Computed values

Crystal & Space group & System & Theory & Calculated band gap [eV] & observed \\
\hline
monoclinic gallium oxide & - & - & DFT (r2SCAN) & 3.0 & band gap 4.7 eV (β, approximate) \\
Cd$_{0.5}$Sr$_{0.5}$CN$_2$ & R$\bar{3}$m & chemically disordered alloy & hybrid DFT (HSE06) & 4.0 & - \\
In1.5Al0.5O3 & R-3c & random alloy & hybrid DFT (HSE06) & 3.2 & - \\
monoclinic MnSb2S4 & C2/m & - & r²SCAN+rVV10 & 1.2 & MnSb2S4 (phase not stated): band gap 1.0 eV (600 to 750 K, thermal gap, electrical conductivity) \\